Simulation summary

beta-Ga2O3 [C2/m], Co on Ga's site, in its lowest form at each charge / DD-r2SCAN (remark: the spin is unsure; not checked against measurements) / transition level above valence band (+1/0): 1.28 eV / pressure coefficient of the transition level's height above the valence band (+1/0): 12 meV/GPa / pressure coefficient of the transition level's depth below the conduction band (+1/0): 33 meV/GPa
adjacent S vacancies on opposite sides of the layer in free-standing monolayer 1T-HfS₂ / r2SCAN+rVV10 with spin–orbit coupling (remark: a shallow level, mostly set by the cell's size; depends on the cell's size; such values missed their lab check) / transition level above valence band (+2/+1): 0.97 eV / transition level below conduction band (+2/+1): 0.60 eV / transition level relative to the vacuum level (+2/+1): -5.68 eV / transition level above valence band (+1/0): 1.34 eV / transition level below conduction band (+1/0): 0.23 eV / transition level relative to the vacuum level (+1/0): -5.30 eV
monoclinic hafnium oxide, oxygen monovacancy (V_O), on the O site with 4 Hf neighbours at a mean 2.20 Å, net spin 1 μB at charge -1 and 2 μB at charge -2 / HISS (remark: the spin is unsure; this method missed its lab check) / transition level above valence band (-1/-2): 6.43 eV / transition level below conduction band (-1/-2): 0.15 eV
c-boron nitride, molybdenum interstitial (Moᵢ) / G0W0@r2SCAN + r2SCAN relaxation energies (remark: a lower state may be missing; less sure for a partly filled d or f shell; an unsure finite-size correction; the host's gap may be too narrow; not converged with the cell's size; not checked against measurements) / transition level above valence band (+3/+2): 1.86 eV